Computed values

Compound & Symmetry & Case & Functional & Remark & Density of states within about 0.4 eV of the Fermi level [states/eV per atom] \\
\hline
Hf$_2$SSe$_2$Te & P3m1 & neutral V$_{Se}$ (site 1 of 2), 24-atom cell & revPBE+SOC & doubtful & 0.380 \\